Calculated properties

Eu3Cu2In9 (Immm, No. 71)
functional: r²SCAN
compression modulus: 49 GPa